Calculations on BaCs4P [P4/nmm, No. 129] with r2SCAN (remark: the magnetic order is undecided) yield a magnetic moment per atom of 0.08 μB/atom.